Calculated properties

ωB97X-D3(BJ) gives the gas-phase protolysis Cu(dmap)2 + CH3CH(CH3)OH → Cu(CH3CH(CH3)O)(dmap) + Hdmap (Hdmap: 1-dimethylamino-2-propanol, dmap: 1-dimethylamino-2-propoxide) an activation entropy ΔS‡ at 298 K and 1 bar for the doublet pathway from isolated reactants of -198.9 J/(mol K) and a zero-point vibrational energy contribution to the enthalpy of activation from separated reactants along the doublet path of -2.5 kJ/mol.

ωB97X-D3(BJ) predicts that the protolysis reaction TaI$_{5}$(g) + CH$_{3}$CH(CH$_{3}$)OH(g) → Ta(CH$_{3}$CH(CH$_{3}$)O)I4(g) + HI(g) has a S(TS) − S(separated reactants) at 298 K and 1 bar on the singlet spin surface of -180.0 J/(mol K) and a ΔZPVE from the separated reactants to the singlet TS of -13.2 kJ/mol.